First-principles data

We ran HSE06 hybrid DFT on the Nb4WGe3 (100) surface (I4/mcm) (d_slab = 10.0 Å) and found that its E_vac − E_F is 4.24 eV.
We ran DFT (PBEsol) on Ba3PdO4 (I4/mmm) and found that its median optical excitation energy is 5.961 eV.
When Ba5Ga5Sn (P-6m2) is calculated with HSE06 hybrid DFT, the DOS within ~0.4 eV of E_F is 0.319 states/eV per atom.
When the L12 UIr3 (111) surface (d_slab = 9.2 Å) is calculated with r²SCAN+SOC (remark: doubtful: it includes the strain energy of another functional's geometry), the surface formation energy is 2.24 J/m^2.
We ran HISS on Ta2WSi2 (P4/mbm) and found that its DOS within ~0.2 eV of E_F is 0.368 states/eV per atom.
We ran r²SCAN+rVV10 on the CrIr (11-20) surface (P-6m2) (d_slab = 4.0 Å) (remark: doubtful: the cells may be in different spin or electronic states, so their differences needn't come from the stated change) and found that its magnetic moment is 2.05 μB/atom.
When a neutral zinc vacancy in Mg2ZnO3 (Ama2) (supercell size: 24 atoms, reference: pure elements) is calculated with DFT (PBEsol) (remark: doubtful), the formation enthalpy is 5.92 eV.
When Ba3Ti2O6 (I4/mmm) is calculated with r2SCAN meta-GGA, the DOS within ~0.4 eV of E_F is 0.407 states/eV per atom.
We ran r2SCAN meta-GGA on the (11-20) surface of AuAg3In (R3m) (7.4 Å film) and found that its E_vac − E_F is 4.24 eV.
When dirubidium chromium tetrachloride (I4/mmm) is calculated with r2SCAN meta-GGA, the unit cell dimension a is 5.036 angstrom, the cell length c is 15.92 angstrom, the ρ_calc is 2.999 g/cc, the mean NN distance is 2.706 angstrom and the shortest interatomic distance is 2.440 angstrom. When it is measured, a = 5.142, c = 15.769 Å (K2NiF4 type, powder, 293 K, neutron diffraction). When Rb2CrCl4 (phase not stated) is measured, the density is 2.91 g/cm³.
When Pt2ZnGe2 (P-3m1) is calculated with HSE06 hybrid DFT, the DOS within ~0.2 eV of E_F is 0.297 states/eV per atom.
When neutral antisite tantalum on the rhodium sublattice in TaV5Rh2 (P-4m2) (32-atom simulation cell) is calculated with HISS, the DOS within ~0.4 eV of E_F is 0.526 states/eV per atom.
We ran HSE06 hybrid DFT on the (11-20) surface of lithium hexafluoroplumbate(IV) (P-31m) (d_slab = 10.1 Å) and found that its E_vac − E_CBM is 6.91 eV.
We ran PBEsol+D3 on the ordered BaSe0.5Te0.5 (11-20) surface (R-3m) (d_slab = 19.0 Å) and found that its calculated bandgap is 1.83 eV.
We ran HSE06 hybrid DFT on a (100) film of Mg2LaSnGe (about 9 Å thick, with Al for the outermost Mg) and found that its DOS within ~0.2 eV of E_F is 0.434 states/eV per atom.
When a neutral strontium vacancy in SrIrZnGa (R3m) (32-atom simulation cell) is calculated with r2SCAN meta-GGA, the average outward displacement of the defect's nearest neighbors is -0.015 angstrom and the maximum host-atom displacement is 0.617 angstrom.